{"compound": "ordered Hf₀.₅Ti₀.₅O₂", "space_group": "I4₁/amd", "method": "PBEsol", "volume [Å³ per atom]": 12}